Calculated properties

SiGe:Be (F-43m, N_Be = 7.3×10²⁰ cm⁻³, 3.12% of Ge sites), neutral dopants arranged periodically in an ordered alloy, fixed undoped r2SCAN cell, without spin-orbit interaction by LAK on r2SCAN geometries (remark: not checked against measurements) => height of the L valley above the bottom of the conduction band in the pure host 0.451 eV, L-valley energy shift with respect to the CB edge due to doping 0.012 eV
GaAs:Al (F-43m, N_Al = 6.9×10²⁰ cm⁻³, 3.12% of Ga sites), non-SOC calculation, ordered array of neutral impurities, host at its undoped r2SCAN lattice constants by HSE06 on r2SCAN geometries (remark: not checked against measurements) => height of the L valley above the bottom of the conduction band in the pure host 0.411 eV, L-valley energy shift with respect to the CB edge due to doping -0.011 eV
GaP (F-43m) with Ge on 6.25% of the P sites (1.5×10²¹ cm⁻³), periodic array of neutral dopants, at the undoped r2SCAN lattice, no spin-orbit coupling by r2SCAN (remark: not checked against measurements) => height of the L valley above the bottom of the conduction band in the pure host 0.186 eV, L-valley energy shift with respect to the CB edge due to doping 0.008 eV, energy separation of the Γ valley from the lowest conduction band minimum in the undoped crystal 0.485 eV, conduction valley shift (EΓ − Ec)_doped − (EΓ − Ec)_undoped 0.077 eV
Br-substituted ZnTe (F-43m, Te-site dopant fraction 6.25%, dopant concentration 1.1×10²¹ cm⁻³), non-SOC calculation, ordered array of charge-neutral dopants, undoped r2SCAN+rVV10 cell parameters by TASK on r2SCAN geometries (remark: not checked against measurements) => height of the L valley above the bottom of the conduction band in the pure host 0.263 eV, L-valley energy shift with respect to the CB edge due to doping 0.193 eV